DFT results

monoclinic Pm5Re2O12 (space group C2/m, no. 12) | HSE06 (remark: 4f levels left out) | calculated electronic band gap: 1.17 eV
monoclinic NaTl3Np2S6 (space group C2/m, no. 12) | r2SCAN+rVV10 | calculated electronic band gap: 0.68 eV
orthorhombic La2Ru3Si5 (space group Ibam, no. 72) | r²SCAN | calculated electronic band gap: 0.00 eV
tetragonal Sc2Rh4InGa (space group P4/mmm, no. 123) | r²SCAN | calculated electronic band gap: 0.00 eV
tetragonal RaFe2Se4 (space group I4/m, no. 87) | HSE06 | calculated electronic band gap: 1.88 eV
MnGeI4 (space group C2/m) | HSE06 | calculated electronic band gap: 2.94 eV
orthorhombic EuNiIn4 (space group Cmcm, no. 63) | r²SCAN | calculated electronic band gap: 0.00 eV
cubic EuRh2 (space group Fd-3m, no. 227) | HSE06 | calculated electronic band gap: 0.00 eV
monoclinic CaMo(PO4)2 (space group C2/m, no. 12) | HSE06 | calculated electronic band gap: 2.00 eV
Zr2PdGa (space group Amm2) | r²SCAN | calculated electronic band gap: 0.00 eV
Ba6Pt2Cu (space group C2/m) | r2SCAN+rVV10 | calculated electronic band gap: 0.00 eV
monoclinic Sr2CeThN4 (space group P2/m, no. 10) | r²SCAN | calculated electronic band gap: 1.22 eV